At the PBEsol ΔSCF on r²SCAN+rVV10 geometries level, a C atom (bonded to 3 H and N; one of 4 alike) of intact adsorbed SiMe2(NMe2)2 on pristine aluminum (111) substrate (surface coverage 0.91 nm⁻²) (remark: not checked against measurements; the hole is probably overscreened in this small cell) shows a core-level C 1s binding-energy shift (relative to C bonded to 3 H and N in gaseous SiMe2(NMe2)2, after adding the adsorbate-free surface's work function) of -0.61 eV.
At the r²SCAN with semicore states level, an O atom (bonded to 3 In at 2.07 to 2.12 Å) in a-InZnO (In:Zn = 5:1) (quenched structure 7, no defects) (remark: such values missed their lab check; a learned potential made the glass) shows a quadrupole coupling C_Q of ¹⁷O of 5.80 MHz.
According to r2SCAN, a substitutional K impurity at the Si site (K(Si)) in orthorhombic Si2 Ti1 (No. 70) (chemical potentials bounded by the elemental phases or spontaneous vacancy formation, competing compounds not considered) (remark: not checked against measurements) has a solution energy (Ti-rich, K from bulk K) of 4.69 eV and a solution energy (Si-rich, K from bulk K) of 5.49 eV.
At the r²SCAN+rVV10 level, the band of the Mo-O stretch of O bonded to Mo (one mode per cell) at the reacting site after the step O-H* + MoO2Cl2 → O-MoO2Cl* + HCl on a-HfO2 surface at a coverage of 6.7 OH/nm² (simulation cell of 1.2 nm²) (remark: not checked against measurements; one small patch, and a learned potential made the glass; the product may have lower forms) shows an infrared intensity (per cell, field normal to the surface) of 97 km/mol.
At the level of a mean-field microkinetic model on RPBE//rev-vdW-DF2 (worse than guessing on published processes), thermal Ni(CH2CHCH2)2–Si2H6 ALD of NiSi onto a NiSi(010) slab terminated by both Ni and Si (axes b < a < c) (doses: 10 Pa for 2 s then 100 Pa for 10 s, with 5 s purges) (remark: this model missed its lab check; growth from the precursor alone may be false; the precursor already loosens a ligand as it lands; the model has no sink for the precursor's carbon, so any that stays limits growth; no sign that the precursor is stable; saturation is unsure, as dense layers rebuild the surface) shows a highest temperature of the ALD window (scanned from 50 to 400 °C) of 75 °C.
At the r2SCAN level, a vacancy–H defect pair (V(O)–H(i)) in bromellite (BeO) (charge +1, C3v symmetry, local vibrational mode: the highest of 2, 2-fold degenerate) (remark: the H fills the vacancy; may lie within the host's longitudinal optical band) shows a harmonic wavenumber of 1154 cm-1.
According to ωB97M-V//ωB97X-D3(BJ), the gas-phase ligand exchange WH2F4 + SiH4 → WH3F3 + SiH3F (remark: not checked against measurements) has a reaction enthalpy at 298 K of -42.6 kJ/mol, a Gibbs energy of reaction at 100 °C and 1 bar of -53.0 kJ/mol, a Gibbs energy of reaction at 200 °C and 1 bar of -55.8 kJ/mol, a Gibbs energy of reaction at 300 °C and 1 bar of -58.6 kJ/mol and a Gibbs energy of reaction at 400 °C and 1 bar of -61.4 kJ/mol.
At the LAK on r²SCAN geometries level, a Zn atom (bonded to 5 O; to 4 O without the defect; 3.63 Å from the defect) at an O vacancy with one H 2.5 Å away (charge -1; as H on metal; the missing O was bonded to 2 In and 2 Zn; the metals nearest to the vacant site are In at 1.6 Å, In at 1.9 Å, In at 2.5 Å, Zn at 2.5 Å and Zn at 2.8 Å) in amorphous 5:1:6 indium-gallium-zinc oxide (remark: such values missed their lab check; a learned potential made the glass; it may ionize in a larger cell; metals trap two of the electrons, and in HSE06 such forms are almost never as stable as charge +1; includes a lasting rearrangement of the glass; the sign means little, as η is near 1) shows a quadrupole coupling C_Q of ⁶⁷Zn of -13.4 MHz.
According to rev-vdW-DF2, an ordered monolayer of the silanetriol C4H12O3Si (O-H* + R-Si(OH)3 → O-Si(OH)2R* + H2O, R = butyl) on monoclinic ZrO2(-111) hydroxylated to 4.5 bridging OH nm⁻² (4.51 × 10¹⁴ molecules/cm², 2 per cell) (remark: this kind of calculation missed its lab check; the silanes aren't cross-linked; includes a rearrangement of the surface) has a monolayer thickness (from the uncoated surface's top atom to the molecules', not counting H) of 6.4 Å.
At the r²SCAN+rVV10 level, monoclinic (P21/c) HfO2 with Al on 6.25% of the cation sites, Gd on 6.25% of the cation sites and compensating vacancies on 3.12% of the O sites (stress-free, one quasi-random Hf28Al2Gd2O62 cell) shows a mean Born effective charge of Al of 3.38 e, a mean Born effective charge of Hf of 5.05 e, a mean Born effective charge of Gd of 3.97 e and a mean Born effective charge of O of -2.52 e.
At the r²SCAN+rVV10 level, one NO molecule in a-SiO2 (normal density, bond-switching model) (solute at rest in its lowest-energy site in one amorphous cell, centred 3 Å from the nearest atom of the solute-free host, minimum solute–host separation r(N–O) = 2.77 Å) (remark: the glass is a bond-switching model; the search can miss sites where the gas takes an electron or reacts) shows a harmonic wavenumber of the guest with the glass held still (highest mode) of 1980 cm-1, a harmonic wavenumber of the guest with the glass held still (2nd highest mode) of 160 cm-1, a harmonic wavenumber of the guest with the glass held still (3rd highest mode) of 100 cm-1, a harmonic wavenumber of the guest with the glass held still (4th highest mode) of 90 cm-1, a harmonic wavenumber of the guest with the glass held still (5th highest mode) of 80 cm-1 and a harmonic wavenumber of the guest with the glass held still (6th highest mode) of 40 cm-1.
At the G0W0@ωB97X-D3(BJ)//ωB97X-D3(BJ) level, gaseous Mo(cod) (name: (1,5-cyclooctadiene)molybdenum) (remark: not checked against measurements) shows a binding energy of occupied level 19 (counted from the highest, with levels of like energy grouped) of 18.7 eV, a binding energy of occupied level 20 (counted from the highest, with levels of like energy grouped) of 20.6 eV, a binding energy of occupied level 21 (counted from the highest, with levels of like energy grouped) of 21.1 eV, a binding energy of occupied level 22 (counted from the highest, with levels of like energy grouped) of 23.1 eV, a binding energy of occupied level 23 (counted from the highest, with levels of like energy grouped) of 23.7 eV and a binding energy of occupied level 24 (counted from the highest, with levels of like energy grouped) of 24.9 eV.
At the LAK on r²SCAN geometries level, an In atom (bonded to 6 O; 3.83 Å from the defect) at an O vacancy (charge 0; the missing O was bonded to 2 In and 1 Zn; nearest metals In at 1.8 Å, Zn at 2.0 Å, In at 2.1 Å, In at 3.5 Å and Ga at 3.5 Å) in amorphous 4:2:3 indium-gallium-zinc oxide (remark: such values missed their lab check, which had only other elements; a learned potential made the glass; the sign means little, as η is near 1) shows a quadrupole coupling C_Q of ¹¹⁵In of -79 MHz.
According to rev-vdW-DF2, atomic H adsorbed on Mo(321) precovered with 7.2 CH3 per nm² (1.11 nm² cell) (remark: this method missed its lab check on clean surfaces; the search may have missed a lower arrangement of the layer) has a formation energy (against H2(g)) of -0.73 eV and a change in adsorption energy from the clean surface (positive if weaker) of 0.03 eV.
At the LAK on r²SCAN geometries level, a Zn atom (bonded to 4 O; 3.09 Å from the defect) at an O vacancy (charge 0; the missing O was bonded to 3 In; nearest metals In at 1.9 Å, In at 2.0 Å, In at 2.5 Å, Zn at 3.0 Å and Zn at 3.1 Å) in a-InZnO (In:Zn = 2:1) (remark: such values missed their lab check; a learned potential made the glass) shows a quadrupole coupling C_Q of ⁶⁷Zn of 27.0 MHz.
According to DD-PBE0 on HSE06 geometries, an Al–Y defect pair (Al(Si)–Y(Hf)) in hafnon (HfSiO4) (charge -1, spin 1/2, about Cs symmetry, nucleus: Si with 4 O at 1.62 to 1.63 Å, 3.49 Å from the atom with the most spin, mean of 2 alike) (remark: the isotropic part lacks core polarization) has an isotropic ²⁹Si hyperfine coupling a of 1.25 MHz and an axial ²⁹Si hyperfine coupling b (A∥ = a + 2b) of -0.34 MHz.
At the r²SCAN+rVV10 level, the reaction As-Se + HF → As-F + H-Se of one molecule with one As-Se bond in As2Se3 glass (at the saddle point for breaking a typical 2.4 Å bond between the As under attack (3 Se neighbors) and the leaving Se (2 As neighbors, bond angle 100°)) (remark: a learned potential made the glass; the highest of 2 saddles) shows a Bader charge of the attacked As of 0.96 e, a Bader charge of the leaving Se of -0.06 e, a Bader charge of the molecule's F of -0.70 e and a Bader charge of the transferred H of -0.04 e.
According to optB86b-vdW on r²SCAN geometries, vacancy-assisted Ru migration in cubic Al1 Sc1 (No. 221) (on the Al sublattice, in a pair with one Al vacancy) (remark: the same calculation in r2SCAN missed its lab check; the whole cell distorts, so it may depend on the cell's size; an upper bound) has an activation energy of diffusion at a fixed vacancy concentration of 2.50 eV.
At the G0W0@ωB97X-D3(BJ)//ωB97X-D3(BJ) level, gaseous SiEtCl2 (name: dichloro(ethyl)silicon) (remark: not checked against measurements) shows a binding energy of occupied level 7 (counted from the highest, with levels of like energy grouped) of 13.2 eV, a binding energy of occupied level 8 (counted from the highest, with levels of like energy grouped) of 13.8 eV, a binding energy of occupied level 9 (counted from the highest, with levels of like energy grouped) of 14.1 eV, a binding energy of occupied level 10 (counted from the highest, with levels of like energy grouped) of 15.1 eV, a binding energy of occupied level 11 (counted from the highest, with levels of like energy grouped) of 16.0 eV and a binding energy of occupied level 12 (counted from the highest, with levels of like energy grouped) of 16.8 eV.
At the r²SCAN+rVV10//rev-vdW-DF2 level, CHCHCHC adsorbed on the Rh (100) facet (remark: the same calculation in rev-vdW-DF2 missed its lab check) shows a formation energy (against CH4(g) and H2(g)) of 3.70 eV.
According to rev-vdW-DF2, an ordered monolayer of the thiol C12H23F3S (R-SH → RS* + ½ H2, R = 12,12,12-trifluorododecyl) on pristine (111) facet of Ni (4.81 × 10¹⁴ molecules/cm², 1 per cell) (remark: not checked against measurements) has a reaction energy per molecule (from the uncoated surface and the gas, negative if favourable) of -2.63 eV, a reaction energy per area (from the uncoated surface and the gas, negative if favourable) of -12.6 eV/nm² and a work function of the uncoated surface of 5.38 eV.
At the LAK on r²SCAN geometries level, an O atom (bonded to 2 Ga and 1 Zn; 2.82 Å from the defect) at an O vacancy (charge 0; the missing O was bonded to 2 Ga and 1 Zn; nearest metals Ga at 1.4 Å, Ga at 1.5 Å, Zn at 2.1 Å, Zn at 3.1 Å and Ga at 3.1 Å) in a-GaZnO (Ga:Zn = 2:1) (remark: such values missed their lab check; a learned potential made the glass) shows a quadrupole coupling C_Q of ¹⁷O of 5.64 MHz.
According to LDA on r²SCAN+rVV10 geometries, a ferroelectric Pca2_1 Hf0.5Zr0.5O2(001) film sandwiched between Mo(110) electrodes under short-circuit conditions (8-cation-plane ordered-alloy film, bcc Mo electrodes strained to the film's in-plane lattice, abrupt monodomain model, P referenced to cubic fluorite, top electrode's interfacial plane replaced by Ti, polarization directed away from the top interface) (remark: the same calculation in HSE06 missed its lab check) has an electron barrier (interface that the polarization points away from) of 0.85 eV, an electron barrier (interface that the polarization points toward) of 1.34 eV, a hole barrier (interface that the polarization points away from) of 3.15 eV and a hole barrier (interface that the polarization points toward) of 2.65 eV.
According to r²SCAN+rVV10, P21/c HfO2 co-doped with 3.12% Al and 3.12% Sc on the cation sublattice, charge-compensated by vacancies on 1.56% of O sites (relaxed lattice parameters and positions (zero stress), one Hf30AlScO63 SQS, no configurational averaging) has a mean static permittivity (at fixed strain) of 17.2, a lowest principal static permittivity (at fixed strain) of 14.6, a middle principal static permittivity (at fixed strain) of 18.1 and a highest principal static permittivity (at fixed strain) of 19.0.
At the r²SCAN+rVV10 level, a single Zn adatom on bare GaAs(110) shows a distance to the nearest As atom (at the easiest hop's saddle) of 2.71 Å, a height above the clean surface's outermost atom (at the easiest hop's saddle) of 0.72 Å, a Bader charge (at the easiest hop's saddle) of 0.12 e and a magnitude of its Hirshfeld spin moment (at the easiest hop's saddle) of 0.00 μB.
According to r²SCAN with semicore states, an O atom (bonded to 2 In and 1 Ga at 1.84 to 2.13 Å) in a-InGaO (In:Ga = 2:1) (quenched structure 7, no defects) (remark: such values missed their lab check; a learned potential made the glass) has a quadrupole coupling C_Q of ¹⁷O of 4.26 MHz.
At the r2SCAN level, a substitutional Ge impurity at the Zr site (Ge(Zr)) in tetragonal O4 Si1 Zr1 (No. 141) shows a distance from the Ge atom to its nearest neighbour, O (charge +2) of 1.87 Å, a displacement of the Ge atom from the lattice site (charge +2) of 0.47 Å, a distance from the Ge atom to its nearest neighbour, O (charge +1) of 1.90 Å, a displacement of the Ge atom from the lattice site (charge +1) of 0.26 Å, a distance from the Ge atom to its nearest neighbour, O (charge 0) of 1.94 Å and a displacement of the Ge atom from the lattice site (charge 0) of 0.26 Å.
According to r²SCAN ΔSCF on r²SCAN+rVV10 geometries, a C atom (bonded to 3 H and C; one of 3 alike) of intact adsorbed NEt3 on pristine cobalt (0001) substrate (surface coverage 1.19 nm⁻²) (remark: its lab check passed, but had no case like this; the hole is probably overscreened in this small cell) has a core-level C 1s binding energy (from the Fermi level, calibrated to one measured line) of 284.73 eV.
According to PBEsol ΔSCF on r²SCAN geometries, a Cl–H defect pair (Cl(Se)–H(i)) in Se1 Zn1 (charge 0, atom: Se with 4 Zn at 2.44 to 2.47 Å, 4.0 Å from the defect) (remark: such values missed their lab check, which had only other elements) has a core-level Se 3d binding-energy shift (relative to the perfect crystal) of 0.09 eV.
According to LDA, rutile-structured TiO2 with 1 aluminum substituted for titanium and 1 interstitially incorporated hydrogen per 8 formula units (most stable configuration found, (101)-oriented film pseudomorphic on SnO2, P1 symmetry) (remark: not checked against measurements; for one orientation of the dopants; the film keeps a shear from its dopants' order) has a strain imposed on the film's plane through the basal lattice constant (positive if tensile) of 4.09 % and a strain imposed on the film's plane through lattice constant c (positive if tensile) of 9.56 %.
At the r²SCAN+rVV10 level, the reaction N-H* + Sb(NMe2)3 → N-Sb(NMe2)2* + HNMe2 (first ligand exchange) on β-Si3N4(0001) bearing 6.0 NH2 groups and 6.0 NH groups per nm² (surface supercell of 1.50 nm²) shows a Bader charge of the reacting H atom at the transition state of 0.49 e and a Bader charge of the reacting Sb atom at the transition state of 1.62 e.
At the DD-PBE0 on HSE06 geometries level, a substitutional vanadium impurity at the Si site in sinoite (Si2N2O) (charge 0, spin 1/2, about C1 symmetry, nucleus: Si with 1 O at 1.62 Å and 3 N at 1.70 to 1.73 Å, 3.01 Å from the atom with the most spin) shows a net spin on the atom (in its Voronoi cell) of 0.003 electrons.